First-principles data

According to optB88-vdW//r2SCAN+rVV10, the reaction F* + MoO2Cl2 → MoO2FCl2* (bound by one of its O in the place of that F) on TiN(111) slab with F adatoms filling all the positions that would continue the N sublattice (cell footprint 0.93 nm²) (remark: r2SCAN+rVV10 missed its lab check on barriers; a higher saddle may lie on the way; the saddle may be that of another motion) has an apparent activation energy relative to the separated reactants of -0.28 eV.